First-principles data

Sn2BiNaO6 [P4mm] / PBE / harmonic average of the effective mass of holes over crystal directions: 1.054 m0
NaAlTe2 [I4/mcm] / SCAN (remark: doubtful) / harmonic average of the effective mass of holes over crystal directions: 0.513 m0
Ge3Sc2Se3Te3 [C2/m] / r2SCAN (remark: doubtful) / harmonic average of the effective mass of holes over crystal directions: 0.339 m0
bismuth(III) sulfide, ultrathin sheet, -1% biaxial strain in its plane / LDA / harmonic average of the effective mass of holes over crystal directions: 0.805 m0 / strain energy: 2.041 meV/atom / average in-plane stress σ_2D (+ tensile, − compressive): -1.023 N/m